Ti3Co2Au3 (P-62m), (10-10) surface, 5.9 Å film
functional: PBEsol
calculated bandgap energy: 0.0 eV

Zn2Ba2PSbO (P1)
functional: r2SCAN
calculated bandgap energy: 0.7 eV

Sc4PtCu2Al (R-3m)
functional: HSE06
calculated bandgap energy: 0.0 eV

Pt9Pd3Sc2Mg2 (I4/mmm)
functional: HSEsol
calculated bandgap energy: 0.0 eV

MoV2O6 (P42/mnm), (001) facet, d_slab = 8.2 Å
functional: PBEsol
calculated bandgap energy: 0.0 eV

CsTaCl6 (caesium hexachlorotantalate) (C2/m)
functional: HSE06
calculated bandgap energy: 4.1 eV

Pd5Te (C2/m), (010) facet, d_slab = 11.9 Å
functional: HSEsol
calculated bandgap energy: 0.0 eV
experimental value: bulk Pd5Te (phase not stated): band gap 0 eV (a metal, no gap)

GaPd2Ba (R-3m), (11-20) facet, d_slab = 4.4 Å
functional: HSE06
calculated bandgap energy: 0.0 eV

Y2PTe (R-3m), (11-20) facet, d_slab = 6.1 Å
functional: LDA
calculated bandgap energy: 0.0 eV

Ir2Mg2Sr (I4/mmm), (100) facet, d_slab = 6.5 Å
functional: r2SCAN
calculated bandgap energy: 0.0 eV

Mg2SrAs2 (P-3m1), (10-11) facet, d_slab = 6.8 Å
functional: HSE06
calculated bandgap energy: 2.2 eV

CoReSi (P-62m)
functional: PBEsol
calculated bandgap energy: 0.0 eV

ZnNi8Ir2 (C2/m), (100) facet, d_slab = 12.2 Å
functional: HSE06
calculated bandgap energy: 0.0 eV

Zr8CN2 (C2/m)
functional: r2SCAN+D3(BJ)
calculated bandgap energy: 0.0 eV

MnSrBa2S6 (Fm-3m)
functional: HSE06
calculated bandgap energy: 0.0 eV

GaAuZr (P63mc), (11-20) facet, d_slab = 6.5 Å
functional: HSE06
calculated bandgap energy: 0.0 eV

ScMnPb (P4/nmm)
functional: PBEsol
calculated bandgap energy: 0.0 eV

In5Pt (I4/mcm), (110) facet, d_slab = 10.5 Å
functional: HSE06
calculated bandgap energy: 0.0 eV

CuScSe2, slab cut parallel to the (110) plane, film thickness ~11 Å, plane indexed on the ordered lattice, S replacing the outermost Se atoms
functional: HSEsol
calculated bandgap energy: 1.8 eV

Al5CuRu4, slab cut parallel to the (110) plane, around 9 Å thick, {310} surface in the parent cubic setting, substitutional Pt on the outermost Ru sites
functional: BEEF-vdW
calculated bandgap energy: 0.0 eV

In4Au3CuZr4 (P-43m)
functional: HLE17
calculated bandgap energy: 0.0 eV

ordered W0.5Mo0.5C (Imm2), (100) facet, d_slab = 4.3 Å
functional: HSE06
calculated bandgap energy: 0.0 eV
experimental value: bulk W0.5Mo0.5C (hexagonal, P-6m2): band gap 0 eV (a metal, no gap)

RuRh3 (P63/mmc), (10-10) surface, 9.3 Å film
functional: HSE06
calculated bandgap energy: 0.0 eV

AuPt2Sr4 (R-3m), (10-11) facet, d_slab = 8.8 Å
functional: LDA
calculated bandgap energy: 0.0 eV

Al5TaTi4 (P4/mmm), (101) facet, d_slab = 8.3 Å
functional: HSE06
calculated bandgap energy: 0.0 eV

AuV8 (I4/mmm), (110) facet, d_slab = 18.8 Å
functional: HISS
calculated bandgap energy: 0.0 eV

Sn3Pd4Mg2, slab cut parallel to the (001) plane, ~9 Å thick ({0001} of the parent hexagonal lattice), outermost Sn replaced by Si
functional: PBEsol+DMFT
calculated bandgap energy: 0.0 eV

Sr2Cu3S4O (Imm2)
functional: r2SCAN
calculated bandgap energy: 0.0 eV

CuTiHf (P4/mmm), (110) facet, d_slab = 8.6 Å
functional: r2SCAN
calculated bandgap energy: 0.0 eV

YVGe (P4/nmm), (100) surface, 7.7 Å film
functional: PBEsol+DMFT
calculated bandgap energy: 0.0 eV

Zr3N (R-3c), (11-20) facet, d_slab = 14.0 Å
functional: PBEsol
calculated bandgap energy: 0.0 eV

Sr3As2 (tristrontium diarsenide) (Immm), (100) facet, d_slab = 6.8 Å
functional: GAM
calculated bandgap energy: 0.0 eV